{"compound": "a free-standing (-111) film of 6 cation layers cut from monoclinic (P21/c) HfO2", "system": "bare, doped with 2 Sc for Hf and 1 O vacancy per 44 Å² cell, dopants in the outermost cation layer", "method": "r2SCAN+rVV10", "remark": "not checked against measurements", "mean effective coordination number of Sc": 5.3, "mean bond length of Sc [Å]": 2.106, "mean Bader charge of Sc [e]": 2.09, "shortest distance from Sc to Sc [Å]": 3.24, "shortest distance from Sc to O vacancy [Å]": 2.25, "mean change in the bond vectors far from the dopants [Å]": 0.01}